First-principles data

| crystal | case | method | remark | result |
|---|---|---|---|---|
| GaAs (F-43m) at a substitutional O doping level of 8.1×10²⁰ cm⁻³ (As-site dopant fraction x = 3.7%) | periodic array of neutral dopants, at the undoped r2SCAN lattice, no spin-orbit coupling | DFT-r2SCAN | not checked against measurements; its carriers are neither clearly free nor bound | shift of the valence band edge on doping (aligned at the host's cores) -0.074 eV; spectral weight kept by the valence band edge 91 %; share of the valence band edge on O 1.0 % |
| InGaZnO₄ (R3m) doped with aluminum to 7.7×10²⁰ atoms/cm³ (6.25% of the gallium sites) | crystal with Ga and Zn in separate layers, periodic array of neutral dopants, at the undoped r2SCAN lattice, no spin-orbit coupling | LAK on r²SCAN geometries | not checked against measurements | shift of the valence band edge on doping (aligned at the host's cores) -0.004 eV; spectral weight kept by the valence band edge 99 %; share of the valence band edge on Al 0.0 %; shift of the conduction band edge on doping (aligned at the host's cores) 0.026 eV; spectral weight kept by the conduction band edge 100 %; share of the conduction band edge on Al 0.6 % |
| SiGe (F-43m) at a substitutional Tl doping level of 7.3×10²⁰ cm⁻³ (Si-site dopant fraction x = 3.12%) | ordered alloy, periodic array of neutral dopants, at the undoped r2SCAN lattice, no spin-orbit coupling | HSE06 on r²SCAN geometries | not checked against measurements | shift of the valence band edge on doping (aligned at the host's cores) 0.233 eV; spectral weight kept by the valence band edge 83 %; share of the valence band edge on Tl 6.6 %; shift of the conduction band edge on doping (aligned at the host's cores) 0.047 eV; spectral weight kept by the conduction band edge 97 %; share of the conduction band edge on Tl 1.2 % |
| Sb-doped Si (Fd-3m, 9.2×10²⁰ cm⁻³, 1.85 at.% substitutional Sb) | periodic array of neutral dopants, at the undoped r2SCAN lattice, no spin-orbit coupling | LAK on r²SCAN geometries | not checked against measurements | shift of the valence band edge on doping (aligned at the host's cores) -0.046 eV; spectral weight kept by the valence band edge 99 %; share of the valence band edge on Sb 3.9 %; shift of the conduction band edge on doping (aligned at the host's cores) -0.070 eV; spectral weight kept by the conduction band edge 98 %; share of the conduction band edge on Sb 5.2 % |
| F-43m 3C-SiC with 1.56% Bi occupancy of the Si site (7.6×10²⁰ cm⁻³) | periodic array of neutral dopants, at the undoped r2SCAN lattice, no spin-orbit coupling | TASK on r²SCAN geometries | not checked against measurements | shift of the valence band edge on doping (aligned at the host's cores) -0.031 eV; spectral weight kept by the valence band edge 98 %; share of the valence band edge on Bi 0.6 %; shift of the conduction band edge on doping (aligned at the host's cores) -0.034 eV; spectral weight kept by the conduction band edge 98 %; share of the conduction band edge on Bi 2.9 % |
| N-site-doped GaN (P63mc, [O]/([O]+[N]) = 6.25%, N_O = 2.7×10²¹ cm⁻³) | periodic array of neutral dopants, at the undoped r2SCAN lattice, no spin-orbit coupling | HSE06 on r²SCAN geometries | not checked against measurements | shift of the valence band edge on doping (aligned at the host's cores) -0.106 eV; spectral weight kept by the valence band edge 91 %; share of the valence band edge on O 0.7 %; shift of the conduction band edge on doping (aligned at the host's cores) -0.661 eV; spectral weight kept by the conduction band edge 88 %; share of the conduction band edge on O 6.6 % |
| N-site-doped GaN (P63mc, [S]/([S]+[N]) = 6.25%, N_S = 2.7×10²¹ cm⁻³) | periodic array of neutral dopants, at the undoped r2SCAN lattice, no spin-orbit coupling | HSE06 on r²SCAN geometries | not checked against measurements; its carriers are neither clearly free nor bound | shift of the valence band edge on doping (aligned at the host's cores) -0.023 eV; spectral weight kept by the valence band edge 92 %; share of the valence band edge on S 10 % |
| Ga-site-doped GaN (P63mc, [Zn]/([Zn]+[Ga]) = 6.25%, N_Zn = 2.7×10²¹ cm⁻³) | periodic array of neutral dopants, at the undoped r2SCAN lattice, no spin-orbit coupling | LAK on r²SCAN geometries | not checked against measurements | shift of the valence band edge on doping (aligned at the host's cores) 0.270 eV; spectral weight kept by the valence band edge 65 %; share of the valence band edge on Zn 10 %; spin splitting of the valence band edge (minority minus majority) 0.176 eV; shift of the conduction band edge on doping (aligned at the host's cores) 0.116 eV; spectral weight kept by the conduction band edge 99 % |
| Zn-site-doped ZnO (P63mc, [Sb]/([Sb]+[Zn]) = 6.25%, N_Sb = 2.6×10²¹ cm⁻³) | periodic array of neutral dopants, at the undoped r2SCAN lattice, site symmetry 1, no spin-orbit coupling | HSE06 on r²SCAN geometries | not checked against measurements; another form is close in energy, and other methods may prefer it; its carriers are neither clearly free nor bound | shift of the valence band edge on doping (aligned at the host's cores) -0.027 eV; spectral weight kept by the valence band edge 69 %; share of the valence band edge on Sb 1.0 % |
| heavily doped InGaZnO₄ (R3m) in which 1.4×10²¹ niobium atoms per cm³ replace 11.1% of the gallium atoms | crystal with Ga and Zn in separate layers, periodic array of neutral dopants, at the undoped r2SCAN lattice, site symmetry m, no spin-orbit coupling | LAK on r²SCAN geometries | not checked against measurements; another form is close in energy, and other methods may prefer it | shift of the valence band edge on doping (aligned at the host's cores) -0.060 eV; spectral weight kept by the valence band edge 96 %; share of the valence band edge on Nb 0.3 %; spin splitting of the valence band edge (minority minus majority) 0.009 eV; shift of the conduction band edge on doping (aligned at the host's cores) 0.066 eV; spectral weight kept by the conduction band edge 96 % |
| 2H-WS₂:Br (P63/mmc, [Br] = 5.7×10²⁰ cm⁻³, 1.56% of S sites) | bulk layered crystal, periodic array of neutral dopants, at the undoped r2SCAN+rVV10 lattice, no spin-orbit coupling | LAK on r²SCAN+rVV10 geometries | not checked against measurements; its carriers are neither clearly free nor bound | shift of the valence band edge on doping (aligned at the host's cores) -0.023 eV; spectral weight kept by the valence band edge 99 %; share of the valence band edge on Br 0.2 %; spin splitting of the valence band edge (minority minus majority) 0.026 eV |
| InP (F-43m) at a substitutional Sn doping level of 6.1×10²⁰ cm⁻³ (In-site dopant fraction x = 3.12%) | periodic array of neutral dopants, at the undoped r2SCAN+rVV10 lattice, no spin-orbit coupling | DFT-r2SCAN | not checked against measurements | shift of the valence band edge on doping (aligned at the host's cores) -0.036 eV; spectral weight kept by the valence band edge 100 %; share of the valence band edge on Sn 0.5 %; shift of the conduction band edge on doping (aligned at the host's cores) -0.116 eV; spectral weight kept by the conduction band edge 91 %; share of the conduction band edge on Sn 4.7 % |
| 2H-WS2 (P63/mmc) with Ta on 3.12% of the W sites (5.7×10²⁰ cm⁻³) | bulk layered crystal, periodic array of neutral dopants, at the undoped r2SCAN+rVV10 lattice, no spin-orbit coupling | HSE06 on r²SCAN+rVV10 geometries | not checked against measurements | shift of the valence band edge on doping (aligned at the host's cores) 0.119 eV; spectral weight kept by the valence band edge 97 %; share of the valence band edge on Ta 2.8 %; shift of the conduction band edge on doping (aligned at the host's cores) 0.031 eV; spectral weight kept by the conduction band edge 98 %; share of the conduction band edge on Ta 0.5 % |
| Zn-site-doped ZnO (P63mc, [Sn]/([Sn]+[Zn]) = 6.25%, N_Sn = 2.6×10²¹ cm⁻³) | periodic array of neutral dopants, at the undoped r2SCAN lattice, no spin-orbit coupling | TASK on r²SCAN geometries | not checked against measurements | shift of the valence band edge on doping (aligned at the host's cores) 0.082 eV; spectral weight kept by the valence band edge 75 %; share of the valence band edge on Sn 0.0 % |
| Si3Ge (P-4m2) with Sn on 2.08% of the Ge sites (2.5×10²⁰ cm⁻³) | ordered alloy, periodic array of neutral dopants, at the undoped r2SCAN lattice, no spin-orbit coupling | DFT-r2SCAN | not checked against measurements | shift of the valence band edge on doping (aligned at the host's cores) 0.010 eV; spectral weight kept by the valence band edge 99 %; share of the valence band edge on Sn 1.4 %; shift of the conduction band edge on doping (aligned at the host's cores) -0.001 eV; spectral weight kept by the conduction band edge 100 %; share of the conduction band edge on Sn 1.0 % |
| 3C-SiC (F-43m) containing 1.5×10²¹ cm⁻³ of substitutional In_C (3.12% of the C sublattice) | periodic array of neutral dopants, at the undoped r2SCAN lattice, no spin-orbit coupling | DFT-r2SCAN | not checked against measurements | shift of the valence band edge on doping (aligned at the host's cores) -0.279 eV; spectral weight kept by the valence band edge 79 %; share of the valence band edge on In 1.8 %; spin splitting of the valence band edge (minority minus majority) 0.023 eV; shift of the conduction band edge on doping (aligned at the host's cores) 0.043 eV; spectral weight kept by the conduction band edge 93 % |
| F-43m 3C-SiC with 1.56% N occupancy of the C site (7.6×10²⁰ cm⁻³) | periodic array of neutral dopants, at the undoped r2SCAN lattice, no spin-orbit coupling | LAK on r²SCAN geometries | not checked against measurements | shift of the valence band edge on doping (aligned at the host's cores) -0.028 eV; spectral weight kept by the valence band edge 97 %; share of the valence band edge on N 0.3 %; shift of the conduction band edge on doping (aligned at the host's cores) -0.059 eV; spectral weight kept by the conduction band edge 99 %; share of the conduction band edge on N 0.8 % |
| Bi-substituted SnO₂ (P42/mnm, 2.08% of the Sn sublattice, dopant concentration 5.7×10²⁰ cm⁻³) | periodic array of neutral dopants, at the undoped r2SCAN lattice, no spin-orbit coupling | DFT-r2SCAN | not checked against measurements; its carriers are neither clearly free nor bound | shift of the valence band edge on doping (aligned at the host's cores) -0.011 eV; spectral weight kept by the valence band edge 99 %; share of the valence band edge on Bi 0.0 %; spin splitting of the valence band edge (minority minus majority) 0.008 eV |
| Si3Ge (P-4m2) with P on 12.5% of the Ge sites (1.5×10²¹ cm⁻³) | ordered alloy, periodic array of neutral dopants, at the undoped r2SCAN lattice, no spin-orbit coupling | DFT-r2SCAN | not checked against measurements | shift of the valence band edge on doping (aligned at the host's cores) -0.116 eV; spectral weight kept by the valence band edge 96 %; share of the valence band edge on P 2.4 %; shift of the conduction band edge on doping (aligned at the host's cores) -0.136 eV; spectral weight kept by the conduction band edge 96 %; share of the conduction band edge on P 8.5 % |
| F-43m 3C-SiC with 0.926% P occupancy of the C site (4.5×10²⁰ cm⁻³) | periodic array of neutral dopants, at the undoped r2SCAN lattice, no spin-orbit coupling | LAK on r²SCAN geometries | not checked against measurements | shift of the valence band edge on doping (aligned at the host's cores) -0.007 eV; spectral weight kept by the valence band edge 99 %; share of the valence band edge on P 1.0 %; shift of the conduction band edge on doping (aligned at the host's cores) -0.056 eV; spectral weight kept by the conduction band edge 99 %; share of the conduction band edge on P 1.2 % |
| GaAs (F-43m) at a substitutional Be doping level of 3.4×10²⁰ cm⁻³ (Ga-site dopant fraction x = 1.56%) | periodic array of neutral dopants, at the undoped r2SCAN lattice, no spin-orbit coupling | DFT-r2SCAN | not checked against measurements | shift of the valence band edge on doping (aligned at the host's cores) 0.026 eV; spectral weight kept by the valence band edge 99 %; share of the valence band edge on Be 0.3 %; shift of the conduction band edge on doping (aligned at the host's cores) 0.037 eV; spectral weight kept by the conduction band edge 99 %; share of the conduction band edge on Be 0.3 % |
| SnO2 (P42/mnm) with Ge on 4.17% of the Sn sites (1.1×10²¹ cm⁻³) | periodic array of neutral dopants, at the undoped r2SCAN lattice, no spin-orbit coupling | DFT-r2SCAN | not checked against measurements | shift of the valence band edge on doping (aligned at the host's cores) 0.057 eV; spectral weight kept by the valence band edge 97 %; share of the valence band edge on Ge 0.0 %; shift of the conduction band edge on doping (aligned at the host's cores) -0.079 eV; spectral weight kept by the conduction band edge 99 %; share of the conduction band edge on Ge 3.0 % |
| Sb-doped Si (Fd-3m, 7.7×10²⁰ cm⁻³, 1.56 at.% substitutional Sb) | periodic array of neutral dopants, at the undoped r2SCAN lattice, no spin-orbit coupling | TASK on r²SCAN geometries | not checked against measurements | shift of the valence band edge on doping (aligned at the host's cores) -0.043 eV; spectral weight kept by the valence band edge 99 %; share of the valence band edge on Sb 3.1 %; shift of the conduction band edge on doping (aligned at the host's cores) -0.075 eV; spectral weight kept by the conduction band edge 97 %; share of the conduction band edge on Sb 4.9 % |
| Hf-substituted beta-Ga₂O₃ (C2/m, Ga-site fraction 2.5%, dopant concentration 9.5×10²⁰ cm⁻³) | periodic array of neutral dopants, site beside 6 O, at the undoped r2SCAN lattice, no spin-orbit coupling | LAK on r²SCAN geometries | not checked against measurements | shift of the valence band edge on doping (aligned at the host's cores) -0.039 eV; spectral weight kept by the valence band edge 96 %; share of the valence band edge on Hf 0.0 %; shift of the conduction band edge on doping (aligned at the host's cores) 0.032 eV; spectral weight kept by the conduction band edge 98 %; share of the conduction band edge on Hf 0.7 % |
| heavily doped InGaZnO₄ (R3m) in which 1.4×10²¹ thallium atoms per cm³ replace 11.1% of the gallium atoms | crystal with Ga and Zn in separate layers, periodic array of neutral dopants, at the undoped r2SCAN lattice, no spin-orbit coupling | DFT-r2SCAN | not checked against measurements | shift of the valence band edge on doping (aligned at the host's cores) 0.028 eV; spectral weight kept by the valence band edge 96 %; share of the valence band edge on Tl 0.1 %; shift of the conduction band edge on doping (aligned at the host's cores) -0.163 eV; spectral weight kept by the conduction band edge 96 %; share of the conduction band edge on Tl 8.1 % |
| Si₃Ge (P-4m2) with a substitutional C concentration of 7.5×10²⁰/cm³ (2.08% of Si lattice sites) | ordered alloy, periodic array of neutral dopants, site beside 4 Si, at the undoped r2SCAN lattice, site symmetry -42m, no spin-orbit coupling | LAK on r²SCAN geometries | not checked against measurements; another form is close in energy, and other methods may prefer it | shift of the valence band edge on doping (aligned at the host's cores) -0.002 eV; spectral weight kept by the valence band edge 96 %; share of the valence band edge on C 1.5 %; shift of the conduction band edge on doping (aligned at the host's cores) -0.016 eV; spectral weight kept by the conduction band edge 97 %; share of the conduction band edge on C 0.0 % |
| Si (Fd-3m) with Ga on 1.85% of the Si sites (9.2×10²⁰ cm⁻³) | periodic array of neutral dopants, at the undoped r2SCAN lattice, no spin-orbit coupling | LAK on r²SCAN geometries | not checked against measurements | shift of the valence band edge on doping (aligned at the host's cores) 0.184 eV; spectral weight kept by the valence band edge 88 %; share of the valence band edge on Ga 8.5 %; shift of the conduction band edge on doping (aligned at the host's cores) 0.070 eV; spectral weight kept by the conduction band edge 99 %; share of the conduction band edge on Ga 1.5 % |
| InP (F-43m) at a substitutional Mg doping level of 6.1×10²⁰ cm⁻³ (In-site dopant fraction x = 3.12%) | periodic array of neutral dopants, at the undoped r2SCAN+rVV10 lattice, no spin-orbit coupling | TASK on r²SCAN geometries | not checked against measurements | shift of the valence band edge on doping (aligned at the host's cores) 0.034 eV; spectral weight kept by the valence band edge 99 %; share of the valence band edge on Mg 0.2 %; shift of the conduction band edge on doping (aligned at the host's cores) 0.083 eV; spectral weight kept by the conduction band edge 96 %; share of the conduction band edge on Mg 0.1 % |
| Ce-doped β-Ga₂O₃ (C2/m, 4.17% of Ga sites substituted, 1.6×10²¹ cm⁻³) | periodic array of neutral dopants, site beside 6 O, at the undoped r2SCAN lattice, site symmetry m, no spin-orbit coupling | LAK on r²SCAN geometries | not checked against measurements; dopant states pin the Fermi level, so the carrier count is an estimate | shift of the valence band edge on doping (aligned at the host's cores) -0.028 eV; spectral weight kept by the valence band edge 82 %; share of the valence band edge on Ce 0.7 %; spin splitting of the valence band edge (minority minus majority) 0.002 eV; shift of the conduction band edge on doping (aligned at the host's cores) 0.161 eV; spectral weight kept by the conduction band edge 89 % |
| Zn-site-doped ZnO (P63mc, [Mg]/([Mg]+[Zn]) = 6.25%, N_Mg = 2.6×10²¹ cm⁻³) | periodic array of neutral dopants, at the undoped r2SCAN lattice, no spin-orbit coupling | DFT-r2SCAN | not checked against measurements | shift of the valence band edge on doping (aligned at the host's cores) -0.053 eV; spectral weight kept by the valence band edge 94 %; share of the valence band edge on Mg 0.1 %; shift of the conduction band edge on doping (aligned at the host's cores) 0.087 eV; spectral weight kept by the conduction band edge 99 %; share of the conduction band edge on Mg 1.2 % |
| Cl-substituted SnO₂ (P42/mnm, 1.04% of the O sublattice, dopant concentration 5.7×10²⁰ cm⁻³) | periodic array of neutral dopants, at the undoped r2SCAN lattice, site symmetry mm2, no spin-orbit coupling | LAK on r²SCAN geometries | not checked against measurements; another form is close in energy, and other methods may prefer it | shift of the valence band edge on doping (aligned at the host's cores) -0.015 eV; spectral weight kept by the valence band edge 97 %; share of the valence band edge on Cl 0.3 %; shift of the conduction band edge on doping (aligned at the host's cores) -0.013 eV; spectral weight kept by the conduction band edge 99 %; share of the conduction band edge on Cl 0.5 % |
| heavily doped InGaZnO₄ (R3m) in which 3.1×10²¹ hydrogen atoms per cm³ replace 6.25% of the oxygen atoms | crystal with Ga and Zn in separate layers, periodic array of neutral dopants, site beside 1 Ga and 3 Zn, at the undoped r2SCAN lattice, no spin-orbit coupling | DFT-r2SCAN | not checked against measurements | shift of the valence band edge on doping (aligned at the host's cores) -0.300 eV; spectral weight kept by the valence band edge 57 %; share of the valence band edge on H 0.0 %; shift of the conduction band edge on doping (aligned at the host's cores) 0.360 eV; spectral weight kept by the conduction band edge 84 %; share of the conduction band edge on H 4.4 % |